Computed values

Q: What does B3LYP-D4/C-PCM give for the first transition state in the aqueous cleavage of the W-O bond of WO2(OH)-OWO2OH (a cluster model of WO3) by oxalic acid (3 further explicit waters, etchant at 1 mol/L, a path on which the metal first binds the new group; at this point: W-O forms)?
A: The W(central)–O(leaving) bond length is 1.882 Å, the imaginary frequency (absolute value) is 80 1/cm, the incipient W–O bond length is 2.901 Å and the angle of the bond being formed to the leaving-group bond is 72 °.